Simulation summary

According to r2SCAN+U, ZnCo2F6 (space group P4_2/mnm, no. 136) has a cell volume per atom of 11.6 Å3/atom.
At the r2SCAN+U level, RbFeSiO4 (space group Cm, no. 8) shows a cell volume per atom of 17.0 Å3/atom.
According to r²SCAN, Ti4N5 (space group Cmcm) has a cell volume per atom of 9.8 Å3/atom.
At the r2SCAN+rVV10 level, Ca3BiS3I3 (space group R-3m) shows a cell volume per atom of 30.4 Å3/atom.
According to r²SCAN, Zr2Pt (space group Pnma, no. 62) (nonmagnetic calculation) has a cell volume per atom of 20.9 Å3/atom.
At the HSE06 level, Cs2Te5 (space group Cmcm, no. 63) shows a cell volume per atom of 43.7 Å3/atom.
According to r2SCAN+U, Cr2NF3 (space group Imm2, no. 44) has a cell volume per atom of 12.6 Å3/atom.
According to r2SCANh, pyrochlore Lu2Ti2O7 (space group Fd-3m) has a cell volume per atom of 11.3 Å3/atom.